Computed values

harmonic transition-state theory on r2SCAN+rVV10//rev-vdW-DF2 run on reaction CH3CH2CH2CH3* → CH3CH2CH2CH2* + H* on Si-terminated ZrSi2(021) (axes c < a < b) (remark: the same calculation in rev-vdW-DF2 missed its lab check on barriers; the barrier may be too low, as DFT didn't follow the whole path) finished: lg(k_fwd/s⁻¹) at 200 °C = -1.4, lg(k_fwd/s⁻¹) at 300 °C = 0.8, lg(k_fwd/s⁻¹) at 400 °C = 2.3, lg(k_rev/s⁻¹) at 300 °C, site-normalised, unit coverages = -6.7, log10 of the reactive uptake coefficient per gas-surface collision at T = 300 °C = -11.7
transition-state theory on optB88-vdW//r2SCAN+rVV10 run on bare Ru(0001), reaction Hf(OtBu)4 → C16H35HfO4* + H* (by C-H scission; Hf(OtBu)4 = tetrakis(tert-butoxo)hafnium) at a full inhibitor layer of 3-hexyne (bound by hexyne → C6H9* + ½ H2; 3.2 per nm²), 1.57 nm² cell, gas at 10 Pa (remark: not checked against measurements; an unconfirmed saddle; the inhibitors move aside, over an unknown barrier; with estimated vibrations) finished: Arrhenius Ea of the reaction from the adsorbed state at 250 °C = 2.31 eV, log10 k_fwd (k_fwd in s⁻¹, adsorbed reactant) at 250 °C = -10.9, log10 of the reverse rate constant in s⁻¹ at 250 °C = 6.2, log10 of the reaction probability at 250 °C = -20.2